Task: estimate the DFT-PBE result for a neutral indium vacancy defect (site 3 of 4) in ordered In$_{0.8}$Ga$_{0.2}$As (#8) (30-atom supercell, elemental reference states) (remark: doubtful).
Answer: E$_{form}$ 3.12 eV

Q: What does MACE-MPA-0 (machine-learned potential) give for a neutral In-on-Li antisite in InLiO (P4/mmm) (under -1.5% of biaxial strain in the (001) plane (on the ordered crystal's own axes), 24-atom cell, from the pure elements)?
A: The E$_{form}$ is 1.66 eV.

Q: What does PBEsol+D3 give for a neutral single vacancy in trigonal Se (#154) (27-atom supercell, elemental reference states) (remark: doubtful: it includes the strain energy of another functional's geometry)?
A: The E$_{form}$ is 1.33 eV.

Q: What does DFT-PBE give for a neutral aluminum-on-gallium antisite in GaAlO$_{3}$ (#148) (40-atom supercell, elemental reference states) (remark: doubtful: it includes the strain energy of another functional's geometry)?
A: The E$_{form}$ is -2.99 eV.